DFT results

At the r2SCAN level, Ni3ZnZr2 [#194] shows a mean Zr Bader volume of 14.3 Å3, a mean Ni Bader volume of 14.5 Å3 and a mean Zn Bader volume of 13.7 Å3.
At the r2SCAN level, GeSbV [#129] shows a mean V Bader volume of 11.1 Å3, a mean Ge Bader volume of 17.0 Å3 and a mean Sb Bader volume of 23.8 Å3.
At the r2SCAN+rVV10 level, Bi5K6Zn [#59] shows a mean K Bader volume of 25.4 Å3, a mean Zn Bader volume of 24.8 Å3 and a mean Bi Bader volume of 59.7 Å3.
At the r2SCAN level, AgCTi2 [#166] shows a mean Ti Bader volume of 10.2 Å3, a mean Ag Bader volume of 23.1 Å3 and a mean C Bader volume of 13.1 Å3.
According to r2SCAN, Pd8Ti2Y [#12] has a mean Y Bader volume of 13.4 Å3, a mean Ti Bader volume of 9.5 Å3 and a mean Pd Bader volume of 17.9 Å3.
According to r2SCAN, Co6Ga2Hf3 [#229] has a mean Hf Bader volume of 15.9 Å3, a mean Co Bader volume of 12.8 Å3 and a mean Ga Bader volume of 14.9 Å3.
At the r2SCAN+rVV10 level, C10H20Cl2CuN4O10 [#2] shows a mean N Bader volume of 11.1 Å3, a mean H Bader volume of 3.3 Å3, a mean Cu Bader volume of 11.2 Å3, a mean C Bader volume of 7.2 Å3, a mean O Bader volume of 17.6 Å3 and a mean Cl Bader volume of 28.6 Å3.
At the r2SCAN level, GeRu5Sc6 [#71] shows a mean Sc Bader volume of 10.1 Å3, a mean Ru Bader volume of 23.1 Å3 and a mean Ge Bader volume of 23.1 Å3.
According to r2SCAN, Al2AuPtTi2 [#187] has a mean Ti Bader volume of 10.8 Å3, a mean Pt Bader volume of 29.8 Å3, a mean Au Bader volume of 28.9 Å3 and a mean Al Bader volume of 7.5 Å3.
According to r2SCAN, TaRu3 [R-3m] has a mean Ta Bader volume of 12.3 Å3 and a mean Ru Bader volume of 15.3 Å3.
At the r2SCAN level, Ba2Ge [#225] shows a mean Ba Bader volume of 35.5 Å3 and a mean Ge Bader volume of 58.0 Å3.
At the r2SCAN+rVV10 level, Tl3Y3PaS8 [R-3m] shows a mean Tl Bader volume of 31.0 Å3, a mean Y Bader volume of 14.5 Å3, a mean Pa Bader volume of 19.9 Å3 and a mean S Bader volume of 31.2 Å3.
At the r2SCAN+rVV10 level, HfMn2Te6Tl3 [#12] shows a mean Tl Bader volume of 30.0 Å3, a mean Mn Bader volume of 14.0 Å3, a mean Hf Bader volume of 15.3 Å3 and a mean Te Bader volume of 37.3 Å3.
According to r2SCAN, InRu2Y5 [#140] has a mean Y Bader volume of 19.0 Å3, a mean Ru Bader volume of 32.2 Å3 and a mean In Bader volume of 44.7 Å3.
At the r2SCAN level, AuInOY4 [#63] shows a mean Y Bader volume of 17.4 Å3, a mean Au Bader volume of 41.5 Å3, a mean In Bader volume of 43.0 Å3 and a mean O Bader volume of 13.5 Å3.
At the r2SCAN level, La3Sn3Y2 [#193] shows a mean La Bader volume of 29.4 Å3, a mean Y Bader volume of 19.4 Å3 and a mean Sn Bader volume of 43.0 Å3.